DFT results

| compound | symmetry | case | method | remark | result |
|---|---|---|---|---|---|
| TaMo4CN4 | #156 | O dopant on a C site, on 1 of 4 sublattice sites | DFT-r2SCAN | - | near-Fermi-level density of states (DOS, window half-width ≈ 0.4 eV) 0.428 states/eV per atom |
| PdSe2 | Pa-3 | Mg substituting for Pd, 1 in 8 | DFT-r2SCAN | - | near-Fermi-level density of states (DOS, window half-width ≈ 0.4 eV) 0.527 states/eV per atom |
| CuMnRhSe4 | Imma | - | r2SCAN-L | not the ground state | near-Fermi-level density of states (DOS, window half-width ≈ 0.4 eV) 0.371 states/eV per atom; spin polarization near the Fermi level 43.46 %; largest local magnetic moment (spin contribution) 3.307 μB |
| Mg4PbP2As2 | P4/mmm | neutral Pb interstitial, 36-atom cell | DFT (LDA) | - | near-Fermi-level density of states (DOS, window half-width ≈ 0.4 eV) 0.413 states/eV per atom |
| CoBiS2 | C2/m | - | DFT-r2SCAN | - | near-Fermi-level density of states (DOS, window half-width ≈ 0.4 eV) 0.188 states/eV per atom; polycrystalline shear modulus in the Voigt-Reuss-Hill approximation 30.73 GPa; polycrystalline Young's modulus (Hill) 83.10 GPa; ν_VRH 0.352; longitudinal wave velocity of the polycrystalline aggregate 4.401 km/s; transverse elastic wave velocity in the polycrystal 2.102 km/s |
| Ca-Ru-Ga compound CaRuGa2 | #62 | - | DFT-r2SCAN | - | near-Fermi-level density of states (DOS, window half-width ≈ 0.4 eV) 0.472 states/eV per atom |
| La4PtSeS2 | P2/m | P substituting for S (site 1 of 2), 1 in 8 | DFT-PBEsol | - | near-Fermi-level density of states (DOS, window half-width ≈ 0.4 eV) 0.646 states/eV per atom |
| W2TiVO8 (tungsten titanium vanadium oxide) | #10 | neutral vacant O site (next to 2 V and 1 W), simulation box of 24 atoms | DFT-r2SCAN | not the ground state | near-Fermi-level density of states (DOS, window half-width ≈ 0.4 eV) 0.330 states/eV per atom; spin polarization near the Fermi level 27.29 %; net spin magnetization integrated over the cell 5.969 μB; largest local magnetic moment (spin contribution) 1.809 μB |